TiGeO4 (Cmmm) / revPBE / calculated energy band gap: 1.25 eV